{"compound": "hydroxylated wurtzite ZnO(0001) (5.6 bridging OH nm⁻²)", "system": "reaction O-ZnEt* + O → O-ZnO* + Et (ligand's substitution by a radical; following O-H* + ZnEt2 → O-ZnEt* + C2H6; the grafted Zn is bonded to one O and one OH of the surface), 1.08 nm² slab cell", "method": "r2SCAN+rVV10", "remark": "other bonds change too; the polar slab has an unscreened field", "length of the new Zn-O bond in the product [Å]": 1.88}